{"compound": "diffusion of the pair of substitutional Ru and a vacancy on Ti sites along the (011) twin boundary in C54 TiSi2", "system": "with a the shortest axis and c the longest", "method": "PBEsol", "remark": "not checked against measurements", "ΔE_seg (reference: same defect in bulk TiSi2, negative = segregation favored) [eV]": -0.28}